Calculated properties

| Crystal | System | Functional | Remark | Energy relative to the start at s = 1.9 Å [meV per 5-atom cell] | Energy relative to the start at s = 2.31 Å [meV per 5-atom cell] | Energy relative to the start at s = 2.56 Å [meV per 5-atom cell] |
|---|---|---|---|---|---|---|
| monolayer of In2Se3 based on the α-In2Se3 structure | at +1% biaxial strain, uniform polarization reversal at fixed lattice, starting with the fourfold metal below and sixfold above, s is the path length over all atoms | r2SCAN+rVV10 | not checked against measurements | 42.0 | 36.4 | 36.8 |